Formula, Symmetry, Case, Method, Adsorption energy of H by RPBE [eV], Adsorption energy of S by RPBE [eV], Adsorption energy of H less that of S by RPBE [eV]
YNiGa2, Cmcm, (010) face, RPBE, -0.28, -2.14, 1.87